Calculated properties

compound  case  theory  remark  result
CO2 adsorbed on amorphous SiO2 with 4.1 Si-CH3 per nm²  coverage 0.69 per nm², reacted: C2H3O2 (with CH3 from the surface, on Si)  RPBE-D3//r2SCAN+rVV10  not checked against measurements; one small patch, and a learned potential made the glass; other products may be lower  reactive adsorption energy relative to the gas-phase molecule (negative = exothermic) -0.42 eV
fluorinated monoclinic ZrO2(-111), with 18.0 F per nm²  reaction Zr(HCOO)2* + 2 F* → Zr vacancy + ZrF2(HCOO)2(g) at a top Zr atom (originally bonded to already come out onto the surface, 6.4 Å from its site, and has 6 F), in a rebuilt form of the surface, 1.33 nm² cell  rev-vdW-DF2//r2SCAN+rVV10  not checked against measurements; includes a rearrangement of the surface; the surface has many rebuilt forms, and lower ones may exist; the surface is metastable, as it has a lower form  E_des of the etch product 2.88 eV
Mn on Hf's site in free-standing monolayer 1T-HfS2  -  r2SCAN+rVV10  -  most stable charge state for E_F at midgap 0.00 e
isolated Hf⁰–Ta⁰ atom pair  positive sign corresponds to δ+ on Ta, lowest electronic state obtained  scalar-relativistic r2SCAN  -  dipole moment function μ(R) at R = 0.9 Å 0.05 D; dipole moment function μ(R) at R = 1 Å 0.09 D; dipole moment function μ(R) at R = 1.1 Å 0.09 D; dipole moment function μ(R) at R = 1.2 Å 0.03 D; dipole moment function μ(R) at R = 1.3 Å -0.03 D; dipole moment function μ(R) at R = 1.4 Å -0.19 D